DFT results

1. YNb2Ru3 (P4/mmm), (110) surface, 8.9 Å film: HSE06 work function 4.07 eV
2. orthorhombic PbCd3SSe3 (Pmm2, orthorhombic): HSE06 formation energy -0.63 eV per atom
3. monoclinic Pb3CdSnTe5 (0 1 0) surface (Cm, monoclinic), 9.0 Å thick film: r²SCAN+SOC (remark: doubtful: it includes the strain energy of another functional's geometry) surface energy 0.17 J/m²
4. cubic Ag4MoWO8 (F-43m, cubic): r2SCAN hole mass (harmonic mean over directions) 2.402 m_e
5. monoclinic Ba2Cu4Zn5 (1 0 0) surface (C2/m, monoclinic), 10.2 Å thick film: r²SCAN+SOC (remark: doubtful: it includes the strain energy of another functional's geometry) surface energy 1.01 J/m²
6. monoclinic Hg6Zn3Cd3Se4Te8 (C2, monoclinic): Stillinger-Weber (force field) shear modulus (Hill average) 18.85 GPa, Young's modulus (Hill average) 50.09 GPa, highest zone-centre vibration of the computed cell 293.9 cm⁻¹, energy of mixing from Hg3Zn3Se2Te4 and Hg3Cd3Se2Te4 in the Pmm2 structure 1.563 meV/atom, Poisson's ratio (Hill average) 0.329, longitudinal speed of sound in a polycrystal 3.242 km/s
7. orthorhombic MgHg4Se5 (F222, orthorhombic), As_Se (site 1 of 3), 1 of 15 replaced: HSE06 theoretical widest gap near the Fermi level 0.209 eV, theoretical gap between filled and empty levels 0.000 eV
8. cubic perovskite barium stannate, Ru_Sn, 1 of 8 replaced: vdW-DF-cx net spin moment of the cell 2.074 μB, largest spin moment on one atom 1.399 μB